orthorhombic Hg4 Mg1 Se2 Te3 [Imm2] was studied in PET-OMat-S (machine-learned potential), where its incompressibility equals 36 GPa.